Calculated properties

According to optB88-vdW//rev-vdW-DF2, the reaction Ir(MeCp)(cod)* → Ir(MeCp)* + cod* on Ir(111) precovered with 5.0 O per nm² (1.61 nm² cell, cod: 1,5-cyclooctadiene) (remark: the same calculation in rev-vdW-DF2 missed its lab check on clean surfaces' barriers; the barrier may be too high, as the path starts above the reactants' lowest state; DFT didn't follow the whole path) has a forward activation barrier from the adsorbed reactant of 2.31 eV and an apparent activation energy relative to the gas-phase reactant of 0.66 eV. According to RPBE//rev-vdW-DF2, CHC* dissociation to C2* + H* on O/Ru(10-15) with 8.9 O atoms/nm² (surface cell area 1.35 nm²) (remark: the layer rearranges into a higher form than its reference, and a lower one may exist; the search may have missed a lower arrangement of the layer) has a forward activation barrier from the adsorbed reactant of 0.93 eV, a reverse barrier height, Eb,rev, from products at infinite separation on the surface of 0.24 eV and a change in apparent activation energy relative to the clean surface, both measured from the gas phase of 1.11 eV. According to r2SCAN+rVV10//rev-vdW-DF2, the reaction Rh(C2H4)2(Cp)* → Rh(cyclo[CCHCHCHCH])(C2H4)2* + H* on Rh(111) precovered with 7.6 CO per nm² (1.57 nm² cell) (remark: the same calculation in rev-vdW-DF2 missed its lab check on clean surfaces' barriers; the slab's lower magnetic state isn't used) has a forward activation barrier from the adsorbed reactant of 0.99 eV and a change in apparent activation energy relative to the clean surface, both measured from the gas phase of -0.47 eV. At the optB88-vdW//rev-vdW-DF2 level, MoI4* dissociation to MoI3* + I* on O/Mo(110) with 10.7 O atoms/nm² (surface cell area 1.12 nm²) (remark: the same calculation in rev-vdW-DF2 missed its lab check on clean surfaces' barriers; the layer rearranges into a higher form than its reference, and a lower one may exist; it may split as it lands; the layer has a lower arrangement that the search missed; the saddle has no imaginary mode on a rigid slab) shows a forward activation barrier from the adsorbed reactant of 0.85 eV. According to r2SCAN+rVV10//rev-vdW-DF2, the reaction Cu(P(CH3)3)(acac)* → Cu(P(CH3)3)* + acac* on Al-terminated θ-CuAl2(001) precovered with 8.2 O per nm² (1.83 nm² cell, acac: acetylacetonate) (remark: the same calculation in rev-vdW-DF2 missed its lab check on clean surfaces' barriers; the surface itself rearranges; the layer rearranges into a lower form than its reference; it may split as it lands; the layer has a lower arrangement that the search missed; the saddle has no imaginary mode on a rigid slab; counts from the reactant's rearranged layer; the search may have missed a lower arrangement of the layer; the saddle is mainly another motion than the bond's breaking) has a forward activation barrier from the adsorbed reactant of 0.14 eV. According to rev-vdW-DF2, H atom transfer from adsorbed CH4 to the Al-terminated NiAl(100) surface, leaving CH3* (remark: this method missed its lab check) has a forward activation barrier from the adsorbed reactant of 0.91 eV and an apparent activation energy relative to the gas-phase reactant of 0.81 eV. According to RPBE//rev-vdW-DF2, the Si2Cl6* → SiCl2SiCl3* + Cl* step on CoSi2(111) with Si termination and 8.1 Cl per nm² preadsorbed (surface cell area 1.12 nm²) (remark: the surface itself rearranges; the saddle has no imaginary mode on a rigid slab; the layer rearranges into a higher form than its reference, and a lower one may exist; the saddle is mainly another motion than the bond's breaking; the reactant is unbound in this method, so this means little) has a forward activation barrier from the adsorbed reactant of 5.48 eV. At the r2SCAN+rVV10//rev-vdW-DF2 level, the conversion of adsorbed 1,5-cyclooctadiene into cyclo[CH2CH2CHCHCH2CHCHCH]* and H* on Pt(111) (cod: 1,5-cyclooctadiene) (remark: the same calculation in rev-vdW-DF2 missed its lab check) shows a forward activation barrier from the adsorbed reactant of 0.72 eV and an apparent activation energy relative to the gas-phase reactant of -2.02 eV. According to r2SCAN+rVV10//rev-vdW-DF2, the reaction Ni(CH2CHCH2)(Cp)* → Ni(cyclo[CCHCHCHCH])(CH2CHCH2)* + H* on Ni/Si-terminated NiSi(111) precovered with 3.5 CH3 per nm² (surface cell area 1.16 nm²) (remark: the same calculation in rev-vdW-DF2 missed its lab check on clean surfaces' barriers; the layer rearranges into a higher form than its reference, and a lower one may exist; the barrier may be far too high, as the path may not begin at the reactant's lowest pose) has a forward activation barrier from the adsorbed reactant of 1.27 eV.